Simulation summary

RbAlSbH (R3m) was studied in MACE-MPA-0 (machine-learned potential), where its K_0 equals 27 GPa.
TiPd₅Cu₂ (I4/mmm, tetragonal) was studied in EAM (force field), where its K_0 equals 147 GPa.
CsHg₂TlTe₂Se₂ (C2, monoclinic) was studied in DFT-PBEsol, where its K_0 equals 13 GPa.
Within DFT-PBEsol, BaTa2O6 (C2/m) is found to have a K_0 of 93 GPa.
In₄PAsBi₂ (Amm2, orthorhombic) was studied in DFT-PBEsol, where its K_0 equals 45 GPa.
TiPt₂ (Immm, orthorhombic) was studied in DFT-PBEsol, where its K_0 equals 244 GPa.
Ni₂PtF₈ (C2/m, monoclinic) was studied in MACE-MPA-0 (machine-learned potential) (remark: not the ground state), where its K_0 equals 70 GPa.
Within DFT-PBEsol, Ti4Ru (R-3m) is found to have a K_0 of 151 GPa.
FrTlCl3 (Fm-3m) was studied in PET-MAD-S 1.6+D3(BJ) (machine-learned potential), where its K_0 equals 27 GPa.
Within PBE0, Ca2GeTe3 (Immm) is found to have a K_0 of 43 GPa.
Mg₂NiCoSb₂ (Ibam, orthorhombic) was studied in MACE-MPA-0 (machine-learned potential), where its K_0 equals 66 GPa.
Within DFT-PBEsol, ScCuIn (P6₃/mmc, hexagonal) is found to have a K_0 of 90 GPa.